Computed values

When the reaction O-H* + SiCl4 → O-SiCl3* + HCl (first ligand exchange) on hydroxylated bixbyite In2O3(111), with 3.4 bridging OH per nm² (1.78 nm² cell) is calculated with r2SCAN+rVV10, the highest occupied level of the slab (before the step, relative to vacuum) is -5.77 eV, the lowest unoccupied level of the slab (before the step, relative to vacuum) is -4.03 eV, the highest occupied level of the slab (after the step, with any gaseous product gone, relative to vacuum) is -6.14 eV and the lowest unoccupied level of the slab (after the step, with any gaseous product gone, relative to vacuum) is -4.39 eV.
We ran r2SCAN+rVV10 on the etch step HCl(g) → Cl (on 1 Al) + H (on 1 O), with the surface's O-Al and O-Al parted (HCl splitting its H-Cl bond, starting over Al and O) on a-Al2O3 surface at a coverage of 7.2 F nm⁻² (1.11 nm² cell) (remark: one patch of a glass that a learned potential made; the surface is metastable, as it has a lower form) and found that its highest occupied level of the slab (before the step, relative to vacuum) is -8.39 eV, its lowest unoccupied level of the slab (before the step, relative to vacuum) is -3.91 eV and its change in the cell's outward dipole (at the transition state, from the surface before the step) is -0.02 e Å.
We ran r2SCAN+rVV10 on the etch step *GaF + HF(g) → *GaF-F + H (on 1 N) (HF splitting its H-F bond) on GaN(10-10), with one F on each top Ga and one H on each top N (0.99 nm² cell) and found that its highest occupied level of the slab (before the step, relative to vacuum) is -8.09 eV, its lowest unoccupied level of the slab (before the step, relative to vacuum) is -5.20 eV and its change in the cell's outward dipole (with the products adsorbed, from the surface before the step) is -0.05 e Å.
We ran r2SCAN+rVV10 on the etch step (*Ge)(*GeH)2Ge• + BCl3(g) → (*Ge)(*GeH)2GeCl + BCl2(g) (the dangling bond taking Cl from BCl3) on Ge(110), with one H on each top Ge atom (1.36 nm² cell) (remark: its k-points omit Γ, so the gap may be too wide) and found that its highest occupied level of the slab (before the step, relative to vacuum) is -4.88 eV, its lowest unoccupied level of the slab (before the step, relative to vacuum) is -4.07 eV and its highest occupied level of the slab (after the step, with any gaseous product gone, relative to vacuum) is -5.20 eV.
We ran r2SCAN+rVV10 on the etch step (*N)SiF3 + ClF3(g) → *N(ClF2) + SiF4(g) (ClF3 breaking the last Si-N back bond; once the site has reacted with 2 HF) on amorphous Si3N4 surface bearing 4.3 fluorine atoms and 4.3 NH groups per square nanometer (at the Si that starts bonded to F at 1.57, F at 1.58, F at 1.58 and N at 1.67 Å, whose 1.67 Å bond breaks, 1.16 nm² cell) (remark: one patch of a glass that a learned potential made; one site of one small amorphous model; the surface is metastable, as it has a lower form) and found that its highest occupied level of the slab (before the step, relative to vacuum) is -6.19 eV and its lowest unoccupied level of the slab (before the step, relative to vacuum) is -1.97 eV.
We ran r2SCAN+rVV10 on the etch step SF6(g) → 2 F (each on 1 Si) + SF4 (on 1 Ge), where the SF4 is held only through its F, with no bond from its S to the surface (SF6 breaking its S-F bond) on bare Si0.5Ge0.5(100), with buckled dimers (p(2×2)) (1.22 nm² cell) (remark: its k-points omit Γ, so the gap may be too wide; one random arrangement of the alloy) and found that its highest occupied level of the slab (before the step, relative to vacuum) is -5.29 eV and its lowest unoccupied level of the slab (before the step, relative to vacuum) is -4.72 eV.
We ran r2SCAN+rVV10 on the etch step CCl4(g) → CCl3 (near the surface, with no covalent bond to it) + Cl (on 1 Sn), where the CCl3 is held as a cation (CCl4 breaking its C-Cl bond) on clean rutile SnO2(110) surface (1.29 nm² cell) (remark: sensitive to the slab's thickness) and found that its highest occupied level of the slab (before the step, relative to vacuum) is -7.83 eV, its lowest unoccupied level of the slab (before the step, relative to vacuum) is -6.43 eV and its change in the cell's outward dipole (at the transition state, from the surface before the step) is 1.23 e Å.
When the reaction Ge-O-H* + SiCl4 → Ge-O-SiCl3* + HCl (next cycle's ligand exchange; following O-H* + GeCl4 → O-GeCl3* + HCl and then O-GeCl3* + H2O → O-GeCl2(OH)* + HCl and then O-GeCl2(OH)* + H2O → O-GeCl(OH)2* + HCl and then O-GeCl(OH)2* + H2O → O-Ge(OH)3* + HCl; the grafted Ge is bonded to one O of the surface) on SiO2(101) (α-cristobalite, 4.9 single silanols/nm²) (1.63 nm² cell) is calculated with r2SCAN+rVV10, the highest occupied level of the slab (before the step, relative to vacuum) is -8.07 eV, the lowest unoccupied level of the slab (before the step, relative to vacuum) is -1.60 eV, the highest occupied level of the slab (after the step, with any gaseous product gone, relative to vacuum) is -8.21 eV and the lowest unoccupied level of the slab (after the step, with any gaseous product gone, relative to vacuum) is -2.00 eV.
We ran r2SCAN+rVV10 on the reaction O-H* + O-TaCl4* → (O)2TaCl3* + HCl (later ligand exchange; following O-H* + TaCl5 → O-TaCl4* + HCl; the grafted Ta is bonded to one O and one OH of the surface) on InGaZnO4 (amorphous, OH coverage 6.9 nm⁻²) (1.16 nm² cell) (remark: one patch of a glass that a learned potential made) and found that its highest occupied level of the slab (after the step, with any gaseous product gone, relative to vacuum) is -6.61 eV, its lowest unoccupied level of the slab (after the step, with any gaseous product gone, relative to vacuum) is -4.80 eV and its change in the cell's outward dipole (after the step, with any gaseous product gone, from the surface before the step) is -0.05 e Å.
We ran r2SCAN+rVV10 on the reaction Si(SiH3)4(g) → Si(SiH3)3* + SiH3* (dissociative adsorption) at the two atoms of one dimer (bare Si and bare Si) on Si(001) 2x1 (rest of the surface covered with H) (2.36 nm² cell) (remark: its k-points omit Γ, so the gap may be too wide) and found that its highest occupied level of the slab (before the step, relative to vacuum) is -5.15 eV and its lowest unoccupied level of the slab (before the step, relative to vacuum) is -3.99 eV.
When the etch step (*C)3Si• + SF6(g) → (*C)3SiF + SF5(g) (the dangling bond taking F from SF6) on 4H-SiC(0001) surface with each topmost Si atom terminated by one H atom (0.98 nm² cell) is calculated with r2SCAN+rVV10 (remark: on the hexagonally stacked one of this polytype's two terraces), the highest occupied level of the slab (after the step, with any gaseous product gone, relative to vacuum) is -6.31 eV, the lowest unoccupied level of the slab (after the step, with any gaseous product gone, relative to vacuum) is -3.49 eV and the change in the cell's outward dipole (after the step, with any gaseous product gone, from the surface before the step) is -0.10 e Å.
When initially bare In0.5Ga0.5As(110), after adsorbing 8.2 Cl per nm² (1.46 nm² cell) is calculated with HSE06//r2SCAN+rVV10 (remark: a rebuilt layer, which a real surface needn't reach; r2SCAN+rVV10 missed its lab check on level shifts; the alloy is an ordered stand-in), the highest occupied level of the slab (relative to vacuum) is -6.33 eV and the lowest unoccupied level of the slab (relative to vacuum) is -5.02 eV.
When the etch step *ZnF + HF(g) → *ZnF-F + H (on 1 O), where F is shared with Zn and Zn (HF splitting its H-F bond) on fluorinated wurtzite ZnO(0001) (5.6 bridging F nm⁻²) (at a site with one Zn that starts bonded to O at 1.93, O at 1.93, O at 1.94 and F at 2.07 Å, 1.08 nm² cell) is calculated with r2SCAN+rVV10 (remark: the polar slab has an unscreened field), the highest occupied level of the slab (before the step, relative to vacuum) is -6.82 eV, the lowest unoccupied level of the slab (before the step, relative to vacuum) is -5.23 eV and the change in the cell's outward dipole (at the transition state, from the surface before the step) is -0.13 e Å.
When ZnF2(101) (1.32 nm² cell) is calculated with r2SCAN+rVV10, the highest occupied level of the slab (relative to vacuum) is -8.14 eV and the lowest unoccupied level of the slab (relative to vacuum) is -4.18 eV.
We ran r2SCAN+rVV10 on a neutral As atom on N's site in hydrogen-covered AlN(0001) (H on three top atoms in four, 1.00 nm² cell) (remark: includes a rearrangement of the surface; its k-points omit Γ, so the gap may be too wide) and found that its highest occupied level of the slab (with As in the sixth atomic layer, relative to vacuum) is -8.15 eV and its lowest unoccupied level of the slab (with As in the sixth atomic layer, relative to vacuum) is -4.20 eV.
We ran r2SCAN+rVV10 on the etch step *Ga + *OH + HBr(g) → *Ga-Br + H2O(g) (HBr turning OH into H2O; once the site has reacted with 1 HBr) on adsorbate-free β-Ga2O3(010) (1.37 nm² cell) (remark: the surface is metastable, as it has a lower form) and found that its highest occupied level of the slab (after the step, with any gaseous product gone, relative to vacuum) is -6.67 eV, its lowest unoccupied level of the slab (after the step, with any gaseous product gone, relative to vacuum) is -4.83 eV and its change in the cell's outward dipole (after the step, with any gaseous product gone, from the surface before the step) is -0.13 e Å.
When the etch step (*As)2(*AsF)GaF → the surface without it + GaF(g) (GaF leaving; once the site has reacted with 1 F2) on pristine GaAs(110) (1.35 nm² cell) is calculated with r2SCAN+rVV10 (remark: its k-points omit Γ, so the gap may be too wide), the highest occupied level of the slab (before the step, relative to vacuum) is -5.97 eV, the lowest unoccupied level of the slab (before the step, relative to vacuum) is -4.26 eV, the highest occupied level of the slab (after the step, with any gaseous product gone, relative to vacuum) is -5.65 eV and the lowest unoccupied level of the slab (after the step, with any gaseous product gone, relative to vacuum) is -4.28 eV.
When the etch step SF4(g) → F (on 1 Ga) + SF3 (on 1 Sb) (SF4 breaking its S-F bond) on pristine GaSb(110) (1.58 nm² cell) is calculated with r2SCAN+rVV10 (remark: its k-points omit Γ, so the gap may be too wide), the highest occupied level of the slab (before the step, relative to vacuum) is -5.12 eV and the lowest unoccupied level of the slab (before the step, relative to vacuum) is -3.79 eV.
We ran r2SCAN+rVV10 on the reaction H2O(g) → OH* + H* (dissociative adsorption; OH goes to the Ga atom and H to the P atom) at two bonded surface atoms (bare Ga and bare P) on clean GaP(110) surface (1.25 nm² cell) (remark: its k-points omit Γ, so the gap may be too wide) and found that its highest occupied level of the slab (before the step, relative to vacuum) is -5.79 eV and its lowest unoccupied level of the slab (before the step, relative to vacuum) is -3.92 eV.
We ran r2SCAN+rVV10 on the reaction N-H* + Ti(OiPr)4 → N-Ti(OiPr)3* + iPrOH (first ligand exchange) on (10-10) face of AlN with all outermost Al singly NH2-terminated and all outermost N singly H-terminated (0.93 nm² cell) and found that its highest occupied level of the slab (before the step, relative to vacuum) is -5.28 eV, its lowest unoccupied level of the slab (before the step, relative to vacuum) is -1.14 eV, its highest occupied level of the slab (after the step, with any gaseous product gone, relative to vacuum) is -5.56 eV and its lowest unoccupied level of the slab (after the step, with any gaseous product gone, relative to vacuum) is -1.59 eV.
When the reaction O-H* + PCl3 → O-PCl2* + HCl (first ligand exchange) on monoclinic HfO2(-111) hydroxylated to 2.3 terminal OH/nm² and 2.3 bridging OH/nm² (1.31 nm² cell) is calculated with r2SCAN+rVV10, the highest occupied level of the slab (before the step, relative to vacuum) is -7.02 eV, the lowest unoccupied level of the slab (before the step, relative to vacuum) is -2.18 eV, the highest occupied level of the slab (after the step, with any gaseous product gone, relative to vacuum) is -6.95 eV and the lowest unoccupied level of the slab (after the step, with any gaseous product gone, relative to vacuum) is -2.48 eV.